rhombohedral PtNi₃Al₄ [R3] by GGA-PBE (remark: doubtful) => density of states within about 0.2 eV of the Fermi level 0.257 states/eV per atom
tetragonal FePd₃PtNi₃ [P4̄m2] by GGA-PBEsol => net moment 0.7 μB/atom
tetragonal Sr₂HfZrO₆ [P4/mmm], external pressure of 20 GPa by HSE06@PBE => calculated smallest direct gap 5.647 eV
tetragonal Ca₄CI₄ [I4/mmm] by r²SCAN+D3(BJ) => energy of formation -1.3 eV/atom
orthorhombic SrBi [Cmcm] by r²SCAN => energy of formation -0.9 eV/atom
CsCl-type LaZn [Pm-3m], -2% biaxial strain in the (111) plane by GGA-PBE (remark: without LO-TO splitting) => top optical phonon 126 cm-1
Cu2ClI [R-3m] by GGA-PBEsol => volume 19 Å³/atom
rhombohedral Au₄Li [R3̄m] by GGA-PBEsol => density of states within about 0.2 eV of the Fermi level 0.283 states/eV per atom
tetragonal MgZn₄O₅ [I4̄] by r²SCAN => calculated band gap 1.7 eV; vs experiment: Zn0.8Mg0.2O (alloy, wurtzite, P63mc): optical gap = 3.75 eV (film, 300 K, nominal composition, Mg fraction 0.1725 by EDX, Tauc plot of absorption)
B2 PdAl by r²SCAN => density of states within about 0.2 eV of the Fermi level 0.302 states/eV per atom, mean Fermi velocity 10.27 10⁵ m/s, shear modulus (Hill average) 59.01 GPa, Young's modulus (Hill average) 158.9 GPa, elastic constant C11 212.7 GPa, elastic constant C12 152.2 GPa
tetragonal Ga₃SbS₄ [I4/mmm] by r²SCAN+D3(BJ) => density of states within about 0.2 eV of the Fermi level 0.422 states/eV per atom
InAl3P4 [Pm] by GGA-PBEsol => shortest distance from P to its first shell of neighbours 2.336 Å, longest distance from P to its first shell of neighbours 2.534 Å